formula, space group, case, method, tensile surface stress averaged over directions [N/m]
ZrAu₃(010), Pmmn, "outermost layer a half layer of ZrAu, subsurface 2 Au", r²SCAN, 1.0
Al8Ge, I4/mmm, "(100) surface, ending in half a plane of Al2Ge over 3 Al", r²SCAN, 0.8
CoPt(101), Pmma, "outermost layer Co, subsurface Pt", r²SCAN, 0.9
Ti5VC3, C2/m, "(001) surface, ending in half a plane of C over Ti, Ti2C and V", r²SCAN, 1.1
Ti₂Ni(100), Fd3̄m, "outermost layer a half layer of Ti, subsurface 2 Ni", r²SCAN, 2.6
niobium dioxide(001), C2/m, "outermost layer O, subsurface Nb", r²SCAN, 0.5
V₂MoO₈(150), Cmm2, "outermost layer a half layer of O, subsurface O", r2SCAN+rVV10, -0.4
Tl₂CdGeTe₄(110), I4̄2m, "outermost layer a half layer of Tl, subsurface Te", r2SCAN+rVV10, 0.2
ordered Sc₄.₅Al₁.₅N(101̄0), P3̄m1, "outermost layer a half layer of ScAl, subsurface 2 Sc", r²SCAN, 1.0
Ba2BiSbO6, C2/m, "(31-1) surface, ending in O over O and O", r²SCAN, 0.3
Mn4GaAl, P-1, "(010) surface, ending in half a plane of Al over Mn", r²SCAN, 1.4
Sr₂ZnRuO₆(001), C2/m, "outermost layer a half layer of Zn, subsurface O", r²SCAN, -0.7
CaSi(PO₄)₂(001), C2/m, "outermost layer a half layer of Ca, subsurface O", r²SCAN, -0.4
Na₂CuV₂O₄F₆·2H₂O(001), P2₁/c, "outermost layer H, subsurface H and O", r²SCAN, 0.0
Mg₃Te₂Se(010), Cc, "outermost layer Mg, subsurface MgTeSe", r2SCAN+rVV10, 0.1
Cu₂ZnSiSe₂S₂(100), C2, "outermost layer a half layer of Cu, subsurface SeS", r²SCAN, -0.2